Within r2SCAN+rVV10, Fr2RbTlBr6 (Fm-3m) is found to have a formation energy of -1.45 eV per atom.
Within r²SCAN, Ho3Rh3Ga8 (Immm) is found to have a formation energy of -0.79 eV per atom.